Q: What does RPBE//r²SCAN+rVV10 give for the reaction Co* + 2 HCl(g) + TMEDA(g) → CoCl2(TMEDA)(g) + H2(g) (TMEDA = tetramethylethylenediamine) at the added Co atom (originally bonded to 3 Co) on Co(0001) with an adatom (1.31 nm² cell) (remark: not checked against measurements)?
A: The overall energy of reaction per atom etched is -1.35 eV.